Computed values

Calculations on the etch step (*O)SiF3 + Cl2(g) → *OCl + SiClF3(g) (Cl2 breaking the last Si-O back bond; once the site has reacted with 1 HF) on α-quartz SiO2(0001) with 9.7 F per nm² (1.44 nm² cell) with r²SCAN+rVV10 (remark: not checked against measurements) yield an adsorption energy before reaction (negative if bound) of -0.24 eV, a reaction energy (from the separated reactants to the separated products) of 1.51 eV, a reaction energy (from the separated reactants to the adsorbed products, before desorption) of 1.25 eV and a desorption energy of the gaseous product of 0.26 eV.